Simulation summary

| crystal | space group | functional | remark | formation energy [eV atom⁻¹] |
|---|---|---|---|---|
| Pd₃MgIn₂ intermetallic | P3̄m1 | r2SCAN | - | -0.66 |
| BeZn4Se4Te | Cm | r2SCAN | - | -0.77 |
| Ag₄SiGeS₆ | Cm | BLYP | doubtful: it includes the strain energy of another functional's geometry | -0.26 |
| Ga₄AlN₄As | Imm2 | HSE06 | doubtful: it includes the strain energy of another functional's geometry | -0.49 |
| SrAs₂Se₃S | P1 | MS-PBEl | - | -0.66 |
| ordered Sn₀.₂Ge₀.₂Si₀.₆ | R3m | MS2 | doubtful: it includes the strain energy of another functional's geometry | 0.14 |
| CaMg2Ga4 | I4/mmm | HSE06 | - | -0.24 |
| Cs₂SCl₆ | Fm3̄m | PET-OMAD-S (machine-learned potential) | - | -1.13 |
| EuTi2Ir2 | I4/mmm | PET-OMat-S (machine-learned potential) | - | -0.75 |
| La₂PtCuC (lanthanum platinum copper carbide) | P4/mmm | r2SCAN+rVV10 | - | -0.39 |
| BaBePH | P3m1 | PBEsol | - | -0.73 |
| Au₅Cu₄ intermetallic | I4/mmm | PBEsol | - | -0.03 |
| ScInSe₂ (scandium indium selenide) | P6₃/mmc | SCAN | doubtful: it includes the strain energy of another functional's geometry | -1.33 |
| TiMoRu₃Ir₃ intermetallic | P4mm | HSE06 | doubtful: it includes the strain energy of another functional's geometry | -0.38 |
| thallium arsenic selenide | R3m | PBEsol | - | -0.26 |
| NaTlSe₂ (sodium thallium selenide) | P6̄m2 | LDA | doubtful: it includes the strain energy of another functional's geometry | -0.49 |
| Sr₂Zn₃Ge (strontium zinc germanide) | R3̄m | rMS-RPBEl | doubtful: it includes the strain energy of another functional's geometry | -0.20 |
| Cs₂MgI₄ (cesium magnesium iodide) | I4/mmm | LAK | - | -1.65 |
| A15 Mo₃Pt | Pm3̄n | PBEsol | - | -0.12 |
| ZrZnGa2 | P4/mmm | r2SCAN+SOC | - | -0.53 |
| CdHg₄SSeTe₃ | Cm | optPBE-vdW | - | -0.18 |
| NaGeN | P6₃mc | revTPSS | - | -0.20 |
| Pt5InAs | P4/mmm | HSE06 | doubtful: it includes the strain energy of another functional's geometry | -0.54 |
| KLi2F3 | Immm | mBEEF | - | -3.11 |